Sc dopant on the Ga sublattice at the (21-30)-plane 180° domain wall in wurtzite GaN, an IDB* with a kink every 2½ cells, whose step moves those kinks, charge 0, one defect per 87 Å² of wall
functional: LDA on r2SCAN+rVV10 geometries
remark: not checked against measurements
defect binding energy at the domain wall, where positive values favour binding: 0.146 eV
defect energy offset between the two domains, magnitude: 0.000 eV

Y substituting for Hf at the 180° domain wall on (010) in ferroelectric orthorhombic (Pca2_1) HfO$_2$, with the tetragonal pattern kept and the polar layers in register, at -1% biaxial strain across the polar axis, charge -1, defect at (0, 0, 0) of the non-polar parent's cell, one defect per 53 Å² of wall
functional: LDA on r2SCAN+rVV10 geometries
remark: not checked against measurements; the wall is held partway through a step, so it depends on the defects' spacing; uncorrected for its images' field, which can attract the wall
defect binding energy at the domain wall, where positive values favour binding: 0.239 eV

Y in place of Hf at the 180° domain wall on (010) in polar orthorhombic (Pca21) Hf0.5Zr0.5O2, with the tetragonal pattern reversed and the polar layers in register, which is locally Pbca, cations ordered in planes that alternate along c, at +1% biaxial strain across the polar axis, charge -1, defect at (0, 0, 0) of the non-polar parent's cell, one defect per 53 Å² of wall
functional: r2SCAN+rVV10
remark: not checked against measurements; uncorrected for its images' field, which can attract the wall
defect binding energy at the domain wall, where positive values favour binding: 0.050 eV
defect energy offset between the two domains, magnitude: 0.000 eV

tetragonal Fe-doped BaTiO$_3$ with the Fe_Ti–V_O pair sitting at its 180° (100) domain wall, with a and b clamped to SrTiO3, charge +1, defect at (0.5, 0.5, 0.5) and (0.5, 0.5, 0) of the non-polar parent's cell, one defect per 65 Å² of wall
functional: r2SCAN+rVV10
remark: not checked against measurements; the defect partly reverses its neighbours; uncorrected for its images' field, which can attract the wall
defect binding energy at the domain wall, where positive values favour binding: 0.023 eV
defect energy offset between the two domains, magnitude: 0.027 eV

N substituting for O at the 180° domain wall on (100) in ferroelectric orthorhombic (Pca2_1) Hf$_{0.5}$Zr$_{0.5}$O$_2$, with the tetragonal pattern reversed and the polar layers in register, cations ordered in planes that alternate along c, charge -1, defect at (0.25, 0.25, 0.25) of the non-polar parent's cell, 4-fold O site, one defect per 51 Å² of wall
functional: r2SCAN on r2SCAN+rVV10 geometries
remark: not checked against measurements; a lower state, in which the wall leaves or distant rows reverse, isn't counted; uncorrected for its images' field, which can attract the wall
defect binding energy at the domain wall, where positive values favour binding: -0.023 eV

Sc substituting for Hf at the 180° domain wall on (100) in ferroelectric orthorhombic (Pca2_1) HfO$_2$, with the tetragonal pattern kept and the polar layers in register, charge -1, defect at (0, 0, 0) of the non-polar parent's cell, one defect per 51 Å² of wall
functional: PBEsol on r2SCAN+rVV10 geometries
remark: not checked against measurements; the fixed cell favours places midway through a step; uncorrected for its images' field, which can attract the wall
defect binding energy at the domain wall, where positive values favour binding: 0.018 eV

Y dopant on the Al sublattice at the (11-20)-plane 180° domain wall in wurtzite AlN, the armchair inversion boundary, charge 0, one defect per 107 Å² of wall
functional: PBEsol on r2SCAN+rVV10 geometries
remark: not checked against measurements
defect binding energy at the domain wall, where positive values favour binding: 0.039 eV
defect energy offset between the two domains, magnitude: 0.000 eV

Sc_Al–V_N pair at the 180° (21-30) DW in wurtzite-phase AlN, an IDB* with a kink every 2½ cells, whose step moves those kinks, charge +1, defect at (0.333, 0.667, 0) and (0.333, 0.667, -0.5) of the non-polar parent's cell, one defect per 82 Å² of wall
functional: HSE06 on r2SCAN+rVV10 geometries
remark: not checked against measurements; uncorrected for its images' field, which can attract the wall
defect binding energy at the domain wall, where positive values favour binding: 0.268 eV
defect energy offset between the two domains, magnitude: 0.199 eV

N substituting for O at the 180° domain wall on (110) in ferroelectric orthorhombic (Pca2_1) HfO$_2$, with the tetragonal pattern reversed and the polar layers in register, charge -1, defect at (0.25, 0.75, 0.25) of the non-polar parent's cell, 3-fold O site, one defect per 73 Å² of wall
functional: HSE06 on r2SCAN+rVV10 geometries
remark: not checked against measurements; uncorrected for its images' field, which can attract the wall
defect binding energy at the domain wall, where positive values favour binding: -0.004 eV
defect energy offset between the two domains, magnitude: 0.003 eV

La in place of Hf paired with a vacancy of O at the 180° domain wall on (100) in polar orthorhombic (Pca21) Hf0.5Zr0.5O2, with the tetragonal pattern reversed and the polar layers in register, cations ordered in planes that alternate along c, charge +1, defect at (0, 0, 0) and (0.25, -0.25, 0.25) of the non-polar parent's cell, 3-fold O site, one defect per 51 Å² of wall
functional: LDA on r2SCAN+rVV10 geometries
remark: not checked against measurements; the defect changes its form as the wall passes; a layer can be half reversed, so the wall's places are only nominal; the defect's form is only metastable; the wall slides freely from some places; uncorrected for its images' field, which can attract the wall
defect binding energy at the domain wall, where positive values favour binding: 1.270 eV

F in place of N at the 180° domain wall on (10-10) in wurtzite GaN, the zigzag inversion boundary IDB*, charge +2, one defect per 99 Å² of wall
functional: r2SCAN+rVV10
remark: not checked against measurements; uncorrected for its images' field, which can attract the wall
defect binding energy at the domain wall, where positive values favour binding: 0.365 eV
defect energy offset between the two domains, magnitude: 0.000 eV

F substituting for O at the 180° domain wall on (010) in ferroelectric orthorhombic (Pca2_1) HfO$_2$, with the tetragonal pattern kept and the polar layers in register, charge +1, defect at (0.25, 0.75, 0.25) of the non-polar parent's cell, 3-fold O site, one defect per 53 Å² of wall
functional: HSE06 on r2SCAN+rVV10 geometries
remark: not checked against measurements; uncorrected for its images' field, which can attract the wall
defect binding energy at the domain wall, where positive values favour binding: 0.000 eV
defect energy offset between the two domains, magnitude: 0.009 eV

Zn in place of Al at the 180° domain wall on (11-20) in wurtzite AlN, the armchair inversion boundary, charge -1, one defect per 107 Å² of wall
functional: HSE06 on r2SCAN+rVV10 geometries
remark: not checked against measurements; uncorrected for its images' field, which can attract the wall
defect binding energy at the domain wall, where positive values favour binding: 0.015 eV
defect energy offset between the two domains, magnitude: 0.000 eV

Yb dopant on the Al sublattice at the (11-20)-plane 180° domain wall in wurtzite AlN, the armchair inversion boundary, charge 0, one defect per 107 Å² of wall
functional: r2SCAN on r2SCAN+rVV10 geometries
remark: not checked against measurements
defect binding energy at the domain wall, where positive values favour binding: 0.029 eV
defect energy offset between the two domains, magnitude: 0.000 eV

La in place of Al at the 180° domain wall on (21-30) in wurtzite AlN, an IDB* with a kink every 2½ cells, whose step moves those kinks, charge 0, one defect per 82 Å² of wall
functional: HSE06 on r2SCAN+rVV10 geometries
remark: not checked against measurements; a deeper place may be missing
defect binding energy at the domain wall, where positive values favour binding: 0.073 eV

Be dopant on the Al sublattice at the (21-30)-plane 180° domain wall in wurtzite AlN, an IDB* with a kink every 2½ cells, whose step moves those kinks, charge -1, one defect per 82 Å² of wall
functional: HSE06 on r2SCAN+rVV10 geometries
remark: not checked against measurements; uncorrected for its images' field, which can attract the wall
defect binding energy at the domain wall, where positive values favour binding: 0.153 eV
defect energy offset between the two domains, magnitude: 0.000 eV